Al3Sc (Pm-3m), Hf migration by the vacancy mechanism, starting from Hf on Al's site and a vacancy of Al, whose lowest pair has Hf moved to Sc's site by RPBE on r2SCAN geometries (remark: not checked against measurements; an upper bound; activation energies built on it missed their lab check) -> migration barrier (in all three dimensions) 1.26 eV, top of the highest hop in which the guest moves (above the lowest guest-vacancy pair) 0.84 eV
RuSi (Pm-3m, #221), vacancy-mediated migration of Ca, on Si's site, paired with a vacancy of Si by PBEsol on r2SCAN geometries (remark: not checked against measurements; activation energies built on it missed their lab check) -> migration barrier (in all three dimensions) 2.38 eV, top of the highest hop in which the guest moves (above the lowest guest-vacancy pair) 2.38 eV
TiSi (Pnma, #62), vacancy-mediated migration of Sb, on Si's site, paired with a vacancy of Si, axes b < c < a by optB86b-vdW on r2SCAN geometries (remark: not checked against measurements; activation energies built on it missed their lab check) -> migration barrier (along [010]) 3.81 eV, upper bound on the migration barrier (in all three dimensions) 3.90 eV, top of the highest hop in which the guest moves (above the lowest guest-vacancy pair) 0.47 eV
W2C (P-31m, #162), Ge_i diffusion by optB86b-vdW on r2SCAN geometries (remark: not checked against measurements) -> migration barrier (within the (001) plane) 0.85 eV, migration barrier (in all three dimensions) 2.39 eV, solution energy at the highest saddle (against bulk Ge) 5.78 eV